LDA run on MgMo2Si2 (space group P4/mbm, No. 127) finished: density of states within about 0.2 eV of the Fermi level = 0.223 states/eV per atom
LDA run on NpPt (space group Cmcm, No. 63), (010) slab, 5.1 Å thick layer finished: density of states within about 0.2 eV of the Fermi level = 4.481 states/eV per atom, spin polarisation near the Fermi level = 85.30 %, largest spin moment on one atom = 3.561 μB
LDA run on Ti3FeN (space group Cmcm, No. 63), (110) slab, 5.7 Å thick layer finished: density of states within about 0.2 eV of the Fermi level = 0.843 states/eV per atom
GGA-PBEsol run on BaPd4Ge4 (space group I4/m, No. 87) finished: density of states within about 0.2 eV of the Fermi level = 0.306 states/eV per atom
r²SCAN run on Sc2O (space group P-3m1, No. 164) finished: density of states within about 0.2 eV of the Fermi level = 0.903 states/eV per atom, mean Fermi velocity = 2.668 10⁵ m/s
HSE run on BaZnGa (space group P63/mmc, No. 194) finished: density of states within about 0.2 eV of the Fermi level = 0.698 states/eV per atom
HSEsol+SOC run on BaCaAg2Zn2 (space group P-3m1, No. 164), (11-20) slab, 4.7 Å thick layer (remark: doubtful) finished: density of states within about 0.2 eV of the Fermi level = 0.681 states/eV per atom
r2SCAN+D4 run on Au3Al2 (space group Pnma, No. 62), (100) slab, 17.9 Å thick layer finished: density of states within about 0.2 eV of the Fermi level = 0.306 states/eV per atom
HSE03 run on ScCoTiSi2 (space group C2/m), (010) surface, 5.8 Å film finished: density of states within about 0.2 eV of the Fermi level = 0.539 states/eV per atom
GGA-PBEsol run on TiSiNbGe3 (space group C2, No. 5) finished: density of states within about 0.2 eV of the Fermi level = 0.322 states/eV per atom, shear modulus (Hill average) = 107.3 GPa, Young's modulus (Hill average) = 259.0 GPa, Poisson's ratio (Hill average) = 0.207, longitudinal speed of sound in a polycrystal = 6.439 km/s, transverse speed of sound in a polycrystal = 3.914 km/s
GGA-PBEsol run on Ru2CoCu (space group P-6m2), (11-20) surface, 6.5 Å film finished: density of states within about 0.2 eV of the Fermi level = 1.178 states/eV per atom, spin polarisation near the Fermi level = 1.65 %, largest spin moment on one atom = 1.665 μB
N12 run on Zr2WVC4 (space group R3m), (11-20) surface, 4.7 Å film finished: density of states within about 0.2 eV of the Fermi level = 0.477 states/eV per atom
r²SCAN run on Ca4PtAu, (101) surface slab, film thickness ~12 Å, {111}-oriented with respect to the parent cubic axes, Y in place of the outermost Ca finished: density of states within about 0.2 eV of the Fermi level = 0.926 states/eV per atom
r2SCAN+D3(BJ)-ATM+SOC run on Sc4Ir2Rh (space group R-3m, No. 166), (0001) slab, 7.3 Å thick layer finished: density of states within about 0.2 eV of the Fermi level = 0.625 states/eV per atom
r2SCAN+SOC run on Nb4W3 (space group R-3m, No. 166), (0001) slab, 19.4 Å thick layer (remark: doubtful) finished: density of states within about 0.2 eV of the Fermi level = 0.711 states/eV per atom
BEEF-vdW run on RuFeIr3, (001) surface slab, film thickness ~10 Å, plane indexed on the ordered lattice finished: density of states within about 0.2 eV of the Fermi level = 1.150 states/eV per atom, spin polarisation near the Fermi level = 1.62 %, largest spin moment on one atom = 2.243 μB
r²SCAN run on RhPdZnAl (space group P4mm), (110) surface, 6.4 Å film finished: density of states within about 0.2 eV of the Fermi level = 0.358 states/eV per atom
HSE run on PtSeTe (space group C2/m), (010) surface, 4.0 Å film finished: density of states within about 0.2 eV of the Fermi level = 0.301 states/eV per atom
HSE run on FeCo3Pd2 (space group P3m1, No. 156), (11-20) slab, 7.8 Å thick layer finished: density of states within about 0.2 eV of the Fermi level = 0.244 states/eV per atom, spin polarisation near the Fermi level = 1.68 %, largest spin moment on one atom = 3.304 μB
HSE run on Ti5Sb (space group Cmmm, No. 65), (010) slab, 19.5 Å thick layer finished: density of states within about 0.2 eV of the Fermi level = 0.814 states/eV per atom
HSE run on PtAuGa2, (110) surface slab, thickness: approx. 9 Å, indexing: ordered cell, substitution: Zn for outermost Ga (remark: doubtful) finished: density of states within about 0.2 eV of the Fermi level = 0.213 states/eV per atom
GGA-PBEsol run on Hf2Pt3 (space group I4/mmm, No. 139), (001) slab, 7.3 Å thick layer (remark: doubtful) finished: density of states within about 0.2 eV of the Fermi level = 0.852 states/eV per atom
GGA-PBEsol run on ZrIrCu (space group Cmcm), (100) surface, 8.4 Å film finished: density of states within about 0.2 eV of the Fermi level = 0.656 states/eV per atom
GGA-PBEsol run on MgY2Se3, (001) surface slab, thickness: approx. 9 Å, indexing: ordered cell, substitution: Lu for outermost Y finished: density of states within about 0.2 eV of the Fermi level = 0.581 states/eV per atom
r²SCAN run on MgSc3Au2 (space group P4/mmm), (101) surface, 13.0 Å film finished: density of states within about 0.2 eV of the Fermi level = 0.879 states/eV per atom
HSE run on Sr2PdAl (space group R3m, No. 160), (11-20) slab, 17.4 Å thick layer finished: density of states within about 0.2 eV of the Fermi level = 0.627 states/eV per atom
LDA run on Au2Cu, (001) surface slab, ≈11 Å thick, Au → Ag substitution at the outermost Au sites (remark: doubtful) finished: density of states within about 0.2 eV of the Fermi level = 0.296 states/eV per atom
r²SCAN run on TiVWMn (space group F-43m), (110) surface, 4.2 Å film finished: density of states within about 0.2 eV of the Fermi level = 1.238 states/eV per atom
LDA run on Sc2InN (space group P63/mmc, No. 194) finished: density of states within about 0.2 eV of the Fermi level = 0.569 states/eV per atom
HSE run on NbVMo3 (space group Cmcm), (010) surface, 15.6 Å film finished: density of states within about 0.2 eV of the Fermi level = 0.517 states/eV per atom
HLE17 run on FeNi6 (space group R-3), (10-11) surface, 12.3 Å film finished: density of states within about 0.2 eV of the Fermi level = 1.012 states/eV per atom, spin polarisation near the Fermi level = -78.40 %, largest spin moment on one atom = 3.091 μB
rVV10 run on TaMoS2Te2 (space group Pm), sheet, 2 layers finished: density of states within about 0.2 eV of the Fermi level = 0.698 states/eV per atom